the gas-phase dissociation GaH(OtBu)⁺ → Ga(OtBu)⁺ + H was studied in ωB97M-V//ωB97X-D3(BJ) (remark: not checked against measurements), where its energy change on dissociation at 0 K equals 3.10 eV.

the gas-phase dissociation CuCp(NH3)⁺ → CuCp + NH3⁺ was studied in ωB97M-V//ωB97X-D3(BJ) (remark: not checked against measurements), where its energy change on dissociation at 0 K equals 4.80 eV.

the gas-phase dissociation B(SiMe3)Cl2⁺ → B(SiMe3)Cl⁺ + Cl was studied in ωB97M-V//ωB97X-D3(BJ) (remark: not checked against measurements), where its energy change on dissociation at 0 K equals 2.53 eV.

the gas-phase dissociation Mg(NH2)(OiPr)⁺ → Mg(OiPr) + NH2⁺ was studied in ωB97M-V//ωB97X-D3(BJ) (remark: not checked against measurements), where its energy change on dissociation at 0 K equals 6.09 eV.

Within ωB97M-V//ωB97X-D3(BJ), the gas-phase dissociation Sb(CF3)2⁺ (rearranged) → Sb(CF3)⁺ + CF3 (remark: not checked against measurements) is found to have an energy change on dissociation at 0 K of 2.63 eV.

the gas-phase dissociation WOCl4(OMe2)⁺ → WOCl4 + Me2O⁺ was studied in ωB97M-V//ωB97X-D3(BJ) (remark: not checked against measurements), where its energy change on dissociation at 0 K equals 0.68 eV.

Within ωB97M-V//ωB97X-D3(BJ), the gas-phase dissociation HfPhCl3⁺ → HfCl3 + Ph⁺ (remark: not checked against measurements) is found to have an energy change on dissociation at 0 K of 2.94 eV.

Si(SiH3)2⁻ formation by gas-phase elimination of atomic H from SiH(SiH3)2⁻ was studied in ωB97M-V//ωB97X-D3(BJ) (remark: not checked against measurements), where its energy change on dissociation at 0 K equals 3.24 eV.

Within ωB97M-V//ωB97X-D3(BJ), the gas-phase fragmentation of GeH3Cl⁺ to H⁺ and neutral GeH2Cl (remark: not checked against measurements) is found to have an energy change on dissociation at 0 K of 5.96 eV.

the gas-phase dissociation InMe(iPr)⁻ → InMe + iPr⁻ was studied in ωB97M-V//ωB97X-D3(BJ) (remark: not checked against measurements), where its energy change on dissociation at 0 K equals 2.27 eV.

Within ωB97M-V//ωB97X-D3(BJ), the gas-phase dissociation AsCl2(SMe)⁻ → AsCl(SMe)⁻ + Cl (remark: not checked against measurements) is found to have an energy change on dissociation at 0 K of 2.98 eV.

the gas-phase dissociation AlMe(OH)2⁺ → Al(OH)2⁺ + CH3 was studied in ωB97M-V//ωB97X-D3(BJ) (remark: not checked against measurements; a structure keeps a stray imaginary mode), where its energy change on dissociation at 0 K equals 1.09 eV.

Within ωB97M-V//ωB97X-D3(BJ), the gas-phase fragmentation of GaFCl⁺ to Cl⁺ and neutral GaF (remark: not checked against measurements) is found to have an energy change on dissociation at 0 K of 6.15 eV.

Within ωB97M-V//ωB97X-D3(BJ), the gas-phase dissociation Mg(iPr)Cl⁺ → MgCl + iPr⁺ (remark: not checked against measurements) is found to have an energy change on dissociation at 0 K of 1.45 eV.

the gas-phase dissociation TaF5(SMe2)⁺ (in loosely held pieces) → TaF4(SMe2) + F⁺ was studied in ωB97M-V//ωB97X-D3(BJ) (remark: not checked against measurements), where its energy change on dissociation at 0 K equals 14.39 eV.

Within ωB97M-V//ωB97X-D3(BJ), the gas-phase dissociation MoCl(PMe3)⁻ → MoCl⁻ + PMe3 (remark: not checked against measurements; a ground state's spin is unsure) is found to have an energy change on dissociation at 0 K of 0.95 eV.

the gas-phase dissociation Nb(NMe2)⁺ → Nb⁺ + NMe2 was studied in ωB97M-V//ωB97X-D3(BJ) (remark: not checked against measurements; unsure, as CCSD(T) disagrees; an atom's spin-orbit lowering may be too small), where its energy change on dissociation at 0 K equals 3.99 eV.

the gas-phase dissociation butyrolactone⁺ → C4H5O2 (SMILES O=C1[CH]CCO1) + H⁺ (parent molecule: γ-butyrolactone) was studied in ωB97M-V//ωB97X-D3(BJ) (remark: not checked against measurements), where its energy change on dissociation at 0 K equals 7.56 eV.

the gas-phase dissociation ZrCl2(OEt)⁺ → ZrCl(OEt)⁺ + Cl was studied in ωB97M-V//ωB97X-D3(BJ) (remark: not checked against measurements), where its energy change on dissociation at 0 K equals 4.66 eV.

Within ωB97M-V//ωB97X-D3(BJ), the gas-phase dissociation Te(vinyl)2⁺ → Te(vinyl) + C2H3⁺ (remark: not checked against measurements) is found to have an energy change on dissociation at 0 K of 3.41 eV.

the gas-phase dissociation Ru(allyl)2(CO)2⁻ (rearranged) → Ru(allyl)2(CO)⁻ + CO was studied in ωB97M-V//ωB97X-D3(BJ) (remark: not checked against measurements), where its energy change on dissociation at 0 K equals 0.93 eV.

the gas-phase dissociation AlMe3(SMe2)⁺ → AlMe3 + Me2S⁺ was studied in ωB97M-V//ωB97X-D3(BJ) (remark: not checked against measurements), where its energy change on dissociation at 0 K equals 1.31 eV.

Within ωB97M-V//ωB97X-D3(BJ), the gas-phase dissociation MoO2Cl2(NMe3)⁺ (in loosely held pieces) → MoO2Cl(NMe3)⁺ + Cl (remark: not checked against measurements) is found to have an energy change on dissociation at 0 K of 2.08 eV.

Within ωB97M-V//ωB97X-D3(BJ), the gas-phase dissociation Ti(OEt)4⁺ → Ti(OEt)3 + OEt⁺ (rearranged) (remark: not checked against measurements) is found to have an energy change on dissociation at 0 K of 1.54 eV.